| crystal | case | theory | remark | E$_{th}$ (thermochemical, 0 K) [eV] |
|---|---|---|---|---|
| O-atom loss on electron ionization of gaseous AsO$_{2}$I (products: AsOI⁺ + O + 2 e⁻) | - | PBE0-D3(BJ)//ωB97X-D3(BJ) | not checked against measurements | 12.47 |
| gas-phase dissociative ionization e⁻ + ZnCpMe → ZnMe⁺ + Cp + 2 e⁻ | - | PBE0-D3(BJ)//ωB97X-D3(BJ) | not checked against measurements | 10.28 |
| gas-phase dissociative ionization e⁻ + Mg(iPr)Cl → Mg(iPr) + Cl⁺ + 2 e⁻ | - | CCSD(T)//ωB97X-D3(BJ) | not checked against measurements | 17.76 |
| the gas-phase dissociative electron attachment e⁻ + AlF3(SMe2) → AlF2(SMe2) + F⁻ | - | r²SCAN-D4//ωB97X-D3(BJ) | not checked against measurements | 3.59 |
| gas-phase dissociative electron attachment e⁻ + TiCl3(OtBu) → TiCl2(OtBu) + Cl⁻ | - | B2GP-PLYP-D3(BJ)//ωB97X-D3(BJ) | not checked against measurements | 0.69 |
| fragmentation of an isolated NiI(NH$_{2}$) molecule into NiI⁻ and NH$_{2}$ upon electron attachment | - | PBE0-D3(BJ)//ωB97X-D3(BJ) | not checked against measurements; a ground state's spin is unsure | 1.46 |
| gas-phase negative ion formation via e⁻ + SiH$_{3}$(OH) → SiH$_{2}$(OH)⁻ + H | - | PBE0-D3(BJ)//ωB97X-D3(BJ) | not checked against measurements | 2.65 |
| gas-phase dissociative ionization e⁻ + GeMe3(OSiMe3) → GeMe2(OSiMe3) + CH3⁺ + 2 e⁻ | - | B2GP-PLYP-D3(BJ)//ωB97X-D3(BJ) | not checked against measurements | 13.17 |
| gas-phase dissociative electron attachment e⁻ + nPrCHO → CH2CH2CHO + CH3⁻ | parent molecule: butanal | PBE0-D3(BJ)//ωB97X-D3(BJ) | not checked against measurements | 3.75 |
| the gas-phase ion-pair formation e⁻ + SnMe2(OMe)2 → SnMe(OMe)2⁺ + CH3⁻ + e⁻ | - | r²SCAN-D4//ωB97X-D3(BJ) | not checked against measurements | 9.77 |
| gas-phase dissociative ionization e⁻ + RhMe(CO) → Rh(CO)⁺ + CH3 + 2 e⁻ | - | B2GP-PLYP-D3(BJ)//ωB97X-D3(BJ) | not checked against measurements | 10.32 |
| the gas-phase ion-pair formation e⁻ + TiCp(OMe)2 → Ti(OMe)2⁺ + Cp⁻ + e⁻ | - | ωB97M-V//ωB97X-D3(BJ) | not checked against measurements | 8.59 |
| Ag⁺ + OH⁻ ion-pair channel in electron collisions with gas-phase Ag(OH) | - | PBE0-D3(BJ)//ωB97X-D3(BJ) | not checked against measurements | 8.24 |
| gas-phase dissociative ionization e⁻ + MoCl5(SMe) → MoCl4(SMe)⁺ (rearranged) + Cl + 2 e⁻ | - | r²SCAN-D4//ωB97X-D3(BJ) | not checked against measurements | 10.04 |
| gas-phase dissociative electron attachment e⁻ + GeCl3(dmae) → GeCl2(dmae)⁻ (rearranged) + Cl | dmae: 2-dimethylaminoethoxo | ωB97M-V//ωB97X-D3(BJ) | not checked against measurements | 0.47 |
| gas-phase ion-pair dissociation e⁻ + SiCl$_{3}$I → SiCl$_{2}$I⁺ + Cl⁻ + e⁻ | - | ωB97M-V//ωB97X-D3(BJ) | not checked against measurements | 8.55 |
| gas-phase dissociative electron attachment e⁻ + nacnac → CH3NC(CH3)CHC(CH3)N⁻ + CH3 | parent molecule: the neutral radical of the N,N'-dimethyl-2,4-pentanediiminato ligand | r²SCAN-D4//ωB97X-D3(BJ) | not checked against measurements | 0.92 |
| gas-phase reaction e + LaCl$_{3}$(C$_{2}$H$_{4}$) → LaCl$_{2}$(C$_{2}$H$_{4}$) + Cl⁺ + 2e | - | r²SCAN-D4//ωB97X-D3(BJ) | not checked against measurements | 17.64 |
| the gas-phase dissociative electron attachment e⁻ + GeBrI3 → GeI3⁻ + Br | - | CCSD(T)//ωB97X-D3(BJ) | not checked against measurements | -0.85 |
| the gas-phase dissociative ionization e⁻ + Mo(NtBu)2 → Mo(NtBu)⁺ + NtBu + 2 e⁻ | - | ωB97M-V//ωB97X-D3(BJ) | not checked against measurements; a ground state's spin is unsure | 10.54 |
| the gas-phase dissociative ionization e⁻ + Hf(MeCp)Me → HfMe⁺ + MeCp + 2 e⁻ | - | ωB97M-V//ωB97X-D3(BJ) | not checked against measurements; spin-contaminated | 10.68 |
| the gas-phase dissociative ionization e⁻ + SnMeCl → SnCl⁺ + CH3 + 2 e⁻ | - | r²SCAN-D4//ωB97X-D3(BJ) | not checked against measurements | 9.42 |
| gas-phase ion-pair dissociation e⁻ + TiCl$_{2}$(NH$_{3}$) → TiCl(NH$_{3}$)⁺ + Cl⁻ + e⁻ | - | B2GP-PLYP-D3(BJ)//ωB97X-D3(BJ) | not checked against measurements | 7.49 |
| gas-phase ion-pair formation e⁻ + InH2(NEtMe) → InH(NEtMe)⁺ + H⁻ + e⁻ | - | CCSD(T)//ωB97X-D3(BJ) | not checked against measurements | 8.57 |
| gas-phase negative ion formation via e⁻ + IrHF → IrH⁻ + F | - | r²SCAN-D4//ωB97X-D3(BJ) | not checked against measurements; a ground state's spin is unsure | 2.76 |
| the gas-phase dissociative electron attachment e⁻ + SnF(OH) → Sn(OH) + F⁻ | - | PBE0-D3(BJ)//ωB97X-D3(BJ) | not checked against measurements | 1.97 |
| the gas-phase dissociative electron attachment e⁻ + CH3I → CH2I + H⁻ | - | CCSD(T)//ωB97X-D3(BJ) | not checked against measurements | 3.55 |
| the gas-phase dissociative ionization e⁻ + InEt2Cl → InEtCl + C2H5⁺ + 2 e⁻ | - | r²SCAN-D4//ωB97X-D3(BJ) | not checked against measurements | 10.35 |
| dissociative electron attachment to gas-phase SnFBr$_{2}$ yielding Br⁻ and SnFBr | - | B2GP-PLYP-D3(BJ)//ωB97X-D3(BJ) | not checked against measurements | -2.00 |
| gas-phase ion-pair dissociation e⁻ + MoO$_{2}$Cl$_{2}$ → MoO$_{2}$Cl⁺ + Cl⁻ + e⁻ | - | ωB97M-V//ωB97X-D3(BJ) | not checked against measurements | 9.95 |
| gas-phase negative ion formation via e⁻ + WFCl$_{2}$ → WFCl⁻ + Cl | - | CCSD(T)//ωB97X-D3(BJ) | not checked against measurements; a ground state's spin is unsure | 2.50 |
| the gas-phase ion-pair formation e⁻ + Au(N2) → Au⁻ + N2⁺ + e⁻ | - | PBE0-D3(BJ)//ωB97X-D3(BJ) | not checked against measurements | 13.71 |